Relaxed structures from a DFT study of interstitial O near the interface of amorphous HfO2 on amorphous InGaZn4O7

They can include metastable forms and reference structures, such as a clean host or a free molecule. Learned potentials proposed many of the starting structures, and made any amorphous part.

A periodic cell (Ga22Hf80In22O315Zn88, charge -2), relaxed in HSE06:
527
Lattice="11 11 0 -11 11 0 0 0 26.5684" pbc="T T T"
O -6.589 8.619 0.048
O 4.384 8.623 0.129
O -0.048 7.116 0.542
O -0.06 18.125 0.536
O 2.947 6.482 0.646
O 2.979 17.447 0.614
In 1.433 2.518 0.852
O -4.206 8.975 0.875
O 6.736 8.986 0.95
O -1.264 9.501 0.878
In 1.545 13.516 0.901
O -1.317 20.505 0.908
Zn -3.66 7.102 1.101
Zn 0.18 10.8 1.064
Zn -3.68 18.12 1.125
Zn 0.132 21.786 1.055
O -4.82 5.549 1.293
O -9.115 9.964 1.343
O -4.845 16.544 1.301
Zn -8.107 8.354 1.354
Zn -5.096 12.789 1.405
O 1.308 15.5 1.368
O 1.277 4.48 1.46
Zn 2.874 8.379 1.453
O 1.877 9.975 1.529
O -5.838 10.974 1.469
O 5.157 11.027 1.54
In -2.998 10.513 1.551
In 7.942 10.549 1.589
Zn 5.673 12.907 1.6
O -0.186 1.583 2.018
Zn 4.414 6.021 1.972
O -0.142 12.595 1.98
Zn 4.366 16.822 1.982
Zn -7.685 11.063 2.112
Zn -0.813 7.93 2.187
O -3.196 12.442 2.233
Zn -0.852 18.919 2.198
Zn 3.32 11.058 2.282
O 7.726 12.485 2.291
Zn -5.442 9.164 2.45
O -8.411 12.849 2.466
Zn 5.527 9.167 2.561
O 2.63 12.862 2.562
O -5.636 14.216 2.569
O 5.095 14.484 2.579
O -2.17 4.118 2.694
Zn -4.176 4.366 2.732
Ga -1.709 13.356 2.746
O -2.138 15.114 2.673
Zn -4.113 15.352 2.687
Ga -1.754 2.362 2.774
O -2.558 7.259 2.771
O -6.733 7.798 2.757
O -2.594 18.237 2.79
O 4.236 7.797 2.873
Zn 1.396 16.268 3.103
Zn 1.469 5.184 3.203
O -3.939 9.96 3.547
O 3.446 5.418 3.609
O 7.091 9.937 3.58
O 0.06 17.584 3.624
Zn 0.949 1.852 3.717
O 0.106 6.51 3.655
Zn 0.917 12.862 3.716
In -7.286 14.197 3.728
O 3.358 16.501 3.692
O -0.729 9.186 3.947
O -0.718 20.203 3.946
O -7.015 10.552 3.955
In 3.605 14.223 4.008
In -1.973 5.71 4.12
O 4.046 10.501 4.076
In -1.996 16.688 4.12
O 1.345 14.678 4.183
O 1.708 3.535 4.415
Zn -2.77 8.671 4.399
Zn -5.225 11.216 4.38
O -1.056 1.885 4.502
Zn 8.248 8.672 4.464
Zn 5.876 11.181 4.46
O -1.107 12.834 4.472
Ga 3.719 18.173 4.461
O -3.913 4.923 4.609
Ga 3.611 7.052 4.602
O 2.179 8.349 4.56
O -3.966 15.872 4.598
O 2.218 19.353 4.652
Ga 0.399 7.948 4.784
Zn -0.745 10.947 4.83
Zn 10.121 10.955 4.768
Ga 0.414 18.96 4.797
O 5.359 12.996 4.882
O -6.015 13.065 5.042
O -9.701 11.331 5.108
O 1.37 11.374 5.119
Ga 2.74 10.012 5.214
Ga -8.239 10.062 5.177
Zn -4.658 14.359 5.5
Zn 6.514 14.353 5.5
O -5.916 7.461 5.634
O -2.727 7.211 5.669
O 5.032 7.403 5.707
O -2.768 18.177 5.68
Zn 0.932 15.613 5.844
Zn 1.043 4.702 5.902
O -0.959 4.978 5.856
O -1.065 15.931 5.861
O 3.058 13.869 6.016
Zn -1.402 3.07 6.128
Zn -4.52 6.15 6.09
O 8.891 10.399 6.144
Zn -1.429 13.997 6.083
Zn -4.506 17.15 6.056
O -1.992 10.467 6.217
O 2.394 6.074 6.264
O -4.933 10.863 6.351
O 5.995 10.838 6.468
O 2.201 16.896 6.538
O 0.106 7.931 6.589
Ga 1.606 12.597 6.589
O 0.024 18.892 6.572
Ga 1.198 1.372 6.662
Zn 4.643 12.551 6.664
O -3.249 13.429 6.742
Zn -5.627 9.003 6.779
Zn 5.328 8.999 6.782
Zn -6.326 12.261 6.78
O 7.846 13.419 6.796
O 5.43 15.488 6.849
O 0.484 3.023 6.922
O 3.213 9.378 6.918
O -7.566 9.689 6.866
Ga -3.284 11.522 6.947
O -5.625 15.529 6.902
Ga 7.672 11.501 6.975
O 0.388 13.933 6.956
Zn 3.492 15.559 7.112
In -1.54 6.609 7.326
In -1.557 17.541 7.314
Zn -0.67 9.617 7.431
O -8.154 12.201 7.447
Zn -0.772 20.549 7.385
Zn 3.715 5.294 7.499
Zn 2.029 7.657 7.542
O 3.019 11.961 7.61
O 0.074 0.344 7.694
O 0.475 11.23 7.706
Zn 1.891 18.377 7.772
O -3.36 5.565 8.01
O -3.347 16.505 8.037
O 6.34 8.327 8.385
O -4.678 8.364 8.402
In -4.397 14.653 8.421
In 6.609 14.688 8.433
Ga -8.326 10.445 8.461
Ga 2.562 10.399 8.517
O -5.746 13.028 8.499
O 5.311 13.054 8.495
Zn 0.654 3.908 8.723
O -0.333 5.581 8.739
Zn 0.623 14.881 8.695
O -0.292 16.602 8.744
O 1.391 20.111 8.718
O -1.586 8.413 8.756
O -3.308 11.279 8.756
O 7.723 11.25 8.783
O -1.603 19.383 8.772
O 2.617 4.149 8.909
O 3.526 6.86 8.869
O 2.604 15.022 8.937
O 1.483 8.96 8.964
Zn -7.679 13.345 9.198
O 3.324 18.084 9.161
Zn 3.351 13.241 9.253
Ga 0.245 0.923 9.437
Ga 0.273 11.925 9.392
Zn 4.626 8.347 9.483
Zn 5.705 11.485 9.536
In -4.272 6.482 9.626
Zn -6.367 8.393 9.561
O 4.155 10.212 9.643
O -6.799 10.291 9.614
Zn -5.234 11.555 9.625
In -4.266 17.456 9.62
O -0.267 2.601 9.82
In 7.709 9.336 9.802
In -3.267 9.363 9.793
O -8.962 11.734 9.837
O -0.359 13.569 9.79
O 2.018 11.752 9.981
O 5.373 15.906 10.036
O -5.638 15.888 10.055
O -0.89 10.881 10.342
In -0.038 19.947 10.281
In -0.071 8.931 10.351
O 10.153 10.865 10.409
Zn -2.689 12.364 10.408
O -3.628 14.113 10.411
O 7.385 14.146 10.426
In 3.319 16.455 10.392
In 3.321 5.492 10.461
Ga -0.739 5.912 10.468
Zn 8.185 12.35 10.455
Ga -0.736 16.933 10.467
O -2.578 6.131 10.898
O -4.913 7.994 10.908
O 6.054 7.97 10.881
O -2.577 17.118 10.899
O -6.938 13.096 11.04
O -4.067 10.991 11.097
O 6.854 10.972 11.081
O 4.114 13.069 11.078
O 0.488 18.143 11.098
O 0.472 7.103 11.155
Zn -5.426 14.339 11.364
Zn 5.583 14.346 11.357
O -2.058 8.881 11.502
In -7.667 10.98 11.529
O -2.09 19.876 11.501
In 3.319 10.958 11.558
Zn -2.57 15.26 11.632
Zn -2.583 4.281 11.656
O -0.592 4.543 11.721
Zn -0.21 13.618 11.737
O -0.575 15.551 11.704
Zn -0.245 2.615 11.769
O -9.37 9.761 11.923
O 1.574 9.779 11.989
O 2.297 15.594 12.041
O 2.294 4.603 12.08
O 3.707 6.891 12.098
Zn 2.095 18.898 12.131
Zn 2.053 7.936 12.184
Zn -1.564 10.642 12.229
Zn 9.418 10.615 12.237
O 3.751 17.827 12.186
O -1.903 12.608 12.295
O 9.066 12.59 12.293
Zn -8.263 13.674 12.392
Zn 2.751 13.675 12.379
Zn -2.713 18.391 12.55
Zn -2.695 7.395 12.553
Ga -5.827 7.937 12.606
Ga 5.162 7.94 12.572
O -6.287 9.728 12.59
O 4.695 9.72 12.624
Zn -4.622 10.776 12.932
Zn 6.36 10.776 12.934
O 1.017 1.822 12.973
O 1.022 12.847 12.978
Zn 0.586 16.432 13.049
Zn 0.54 5.47 13.061
O -5.855 15.008 13.175
O 5.165 15.005 13.173
O 6.529 7.031 13.443
O -4.44 7.033 13.457
O -7.271 11.938 13.452
O 3.708 11.929 13.485
O -2.814 4.101 13.584
Zn 3.476 5.116 13.623
O -2.818 15.103 13.563
Zn 3.513 16.163 13.564
Zn -9.946 10.85 13.677
Zn 1.049 10.868 13.707
O 1.398 7.117 13.809
O -4.456 12.616 13.781
O 6.539 12.608 13.789
O 1.389 18.118 13.768
O -1.444 6.665 13.896
O -0.803 9.981 13.881
Ga -2.728 13.272 13.854
Ga 8.263 13.268 13.862
O -1.471 17.672 13.896
O -0.792 20.975 13.878
Zn -4.508 5.086 13.995
Zn -4.511 16.085 13.98
Zn -0.247 8.132 14.337
O -3.836 9.6 14.296
O 7.162 9.596 14.292
Zn -0.25 19.118 14.311
O 2.951 3.197 14.395
O 2.962 14.226 14.381
O -0.067 4.269 14.642
Zn -6.919 10.265 14.606
Zn 4.074 10.262 14.632
O -0.062 15.278 14.634
O -6.477 8.221 14.75
Hf -6.192 13.238 14.67
Hf 4.802 13.245 14.665
O 4.507 8.206 14.769
O -8.814 9.733 14.891
O 2.182 9.729 14.926
Hf 1.134 2.688 14.979
Hf 1.15 13.704 14.969
O -1.708 12.528 15.185
O 9.298 12.53 15.187
Hf -1.719 16.261 15.343
Hf -1.714 5.259 15.355
Hf 2.578 7.712 15.447
Hf -2.26 10.335 15.377
Hf 8.741 10.329 15.373
O 3.114 16.767 15.428
Hf 2.574 18.718 15.408
O 3.106 5.752 15.451
Hf -4.485 7.849 15.54
Hf 6.504 7.847 15.536
O -3.723 5.896 15.632
O -10.028 11.859 15.599
O 0.974 11.875 15.602
O -3.735 16.896 15.619
O -6.226 11.696 16.018
O 4.776 11.707 16.03
O -5.903 14.766 16.041
O 5.112 14.776 16.037
O -2.524 8.352 16.116
O -2.534 19.357 16.12
O -2.797 3.767 16.25
O 0.642 7.954 16.172
O -2.804 14.768 16.239
O 0.643 18.955 16.151
O -0.753 10.006 16.624
O -3.464 11.465 16.558
O 7.541 11.461 16.557
O -0.753 21.004 16.621
O 1.83 3.302 16.806
O 1.842 14.321 16.8
Hf -9.695 10.275 16.858
Hf 1.303 10.284 16.868
O -5.612 6.572 17.017
O 5.392 6.573 17.03
O -5.118 9.107 17.023
O 5.873 9.107 17.02
Hf 3.384 4.618 17.123
O -1.176 6.032 17.14
Hf 3.394 15.64 17.099
O -1.178 17.036 17.125
O -8.104 8.765 17.186
O 2.894 8.767 17.22
Hf -2.27 13.073 17.223
Hf 8.731 13.069 17.23
Hf -4.4 4.714 17.377
Hf -4.404 15.714 17.376
Hf -0.905 8.044 17.468
Hf -0.908 19.044 17.457
Hf -5.155 11.076 17.67
Hf 5.849 11.076 17.668
O -0.747 14.516 18.048
O -0.746 3.508 18.058
O -9.063 11.691 18.08
O 1.941 11.706 18.078
Hf -6.528 7.931 18.18
Hf 4.48 7.932 18.195
O -0.851 1.033 18.302
O 2.98 6.217 18.314
O -0.853 12.04 18.299
O -3.762 13.852 18.329
O 7.241 13.857 18.334
O 2.979 17.222 18.311
Hf 0.907 2.297 18.515
Hf 0.909 13.31 18.505
O -6.118 15.255 18.5
O 4.884 15.267 18.491
O 0.319 20.396 18.645
O 0.315 9.404 18.651
O -3.318 16.795 18.738
O -3.318 5.813 18.751
O -2.254 8.665 18.917
O -2.25 19.66 18.92
O -6.285 9.884 18.961
O 4.734 9.883 18.974
O -3.513 11.283 19.019
O 7.495 11.286 19.017
O 2.319 3.792 19.205
Hf -1.443 5.091 19.187
O -5.922 12.484 19.211
O 5.089 12.485 19.209
O 2.317 14.793 19.207
Hf -1.447 16.097 19.18
O 0.317 6.871 19.339
O 0.307 17.861 19.333
Hf -1.643 10.605 19.57
Hf 9.359 10.6 19.573
O -5.367 7.426 19.824
O 5.645 7.435 19.842
Hf 1.856 5.677 20.073
Hf -6.82 14.219 20.089
Hf 4.185 14.224 20.073
Hf 1.849 16.671 20.069
Hf -3.338 7.67 20.281
Hf 7.666 7.699 20.311
Hf -3.796 12.982 20.32
Hf 7.206 12.979 20.325
O -2.344 3.623 20.367
Hf 1.069 8.767 20.369
O -2.344 14.625 20.366
Hf 1.062 19.755 20.366
O 0.635 1.988 20.521
O 0.632 12.992 20.51
O 2.766 7.571 20.611
O -8.605 10.289 20.589
O 2.395 10.312 20.574
Hf -6.649 10.962 20.559
Hf 4.351 10.972 20.559
O 2.754 18.559 20.619
O -0.048 4.67 20.718
O -0.053 15.67 20.712
O -2.018 12.118 20.847
O 8.984 12.114 20.846
O -2.005 6.394 20.92
O -2.016 17.398 20.924
O -0.125 10.337 21.05
O -5.109 14.412 21.101
O 5.89 14.407 21.102
O -0.121 21.331 21.058
O 3.562 4.982 21.181
O -7.673 12.651 21.193
O 3.329 12.669 21.173
O 3.559 15.973 21.183
O -2.648 9.509 21.281
O 8.359 9.506 21.285
O -4.844 11.514 21.422
O 6.153 11.515 21.434
Hf -0.987 2.726 21.567
Hf -0.981 13.733 21.558
Hf -6.305 7.376 21.663
Hf 4.689 7.398 21.673
Hf 1.583 11.72 21.845
O -6.269 9.433 21.88
O 4.704 9.452 21.904
Hf -9.424 11.696 21.852
O -4.278 7.967 22.141
O -0.041 7.983 22.058
O -0.039 18.983 22.061
O 6.704 7.998 22.173
O 1.405 5.945 22.305
O 1.4 16.93 22.301
Hf -0.768 5.887 22.451
Hf -0.778 16.892 22.455
O -5.254 5.874 22.617
O 5.732 5.89 22.629
O -3.164 13.536 22.65
O 7.851 13.538 22.649
Hf -4.379 10.024 22.688
Hf 6.58 10.05 22.738
O -0.163 1.161 22.935
Hf -1.099 9.864 22.85
O -0.154 12.15 22.948
Hf -1.114 20.86 22.857
O 1.755 3.269 22.986
O -9.382 9.722 23.043
O 1.611 9.727 23.005
O 1.708 14.226 22.964
Hf -4.463 15.078 22.96
Hf 6.534 15.061 22.965
Hf 2.966 4.699 23.137
Hf 2.932 15.647 23.119
O -0.689 3.942 23.18
O -0.723 14.949 23.167
O -2.717 5.483 23.424
O 3.558 7.277 23.356
O -2.736 16.507 23.43
O 3.578 18.303 23.354
Hf 1.531 7.712 23.461
O -2.706 10.89 23.539
O 8.283 10.897 23.535
Hf 1.545 18.702 23.457
O -6.377 14.493 23.627
O 4.611 14.479 23.63
O -2.15 8.271 23.778
O -8.679 11.992 23.807
O 2.395 11.982 23.774
O -2.17 19.282 23.791
Hf -3.872 7.076 24.084
Hf -3.896 18.091 24.105
O -5.266 11.602 24.217
O 5.733 11.606 24.234
Hf 0.553 2.46 24.487
O -0.036 6.724 24.473
O -4.898 8.901 24.466
O 6.045 8.904 24.512
Hf 0.526 13.461 24.517
O -0.052 17.735 24.461
Hf -3.252 12.507 24.628
O -0.214 9.672 24.741
Hf 7.759 12.496 24.661
Hf -6.952 12.891 24.845
O 2.456 16.675 24.81
O -0.239 20.692 24.763
Zn -1.855 4.13 24.87
O 2.459 5.685 24.857
Hf 4.068 12.887 24.871
O -3.82 14.583 24.947
Zn -1.872 15.146 24.869
Hf -9.163 10.417 25.048
Hf 1.851 10.441 24.996
O 7.18 14.564 24.951
O -1.454 2.105 25.09
O -1.466 13.103 25.094
O -5.382 6.108 25.221
O 5.588 6.125 25.24
O 2.153 8.422 25.27
O 2.127 19.378 25.286
Hf -7.075 7.134 25.447
Hf 3.902 7.172 25.473
O 2.4 2.9 25.614
Hf -1.146 8.102 25.645
O 2.394 13.896 25.603
O -0.006 4.105 25.724
O -7.322 11.028 25.727
O -0.029 15.137 25.675
Hf -1.161 19.116 25.658
O 3.67 11.033 25.763
O -2.801 7 25.898
O -2.832 18.034 25.919
Hf -5.42 10.19 26.021
O 0.834 11.884 26.045
O 0.805 0.891 26.058
Hf 5.56 10.193 26.097
Zn -5.095 15.405 26.247
O 7.33 11.324 26.272
O -3.692 11.373 26.277
O -5.878 13.599 26.349
Zn 5.94 15.398 26.259
Hf 1.079 16.664 26.342
Hf 1.09 5.644 26.394
O 5.118 13.603 26.397
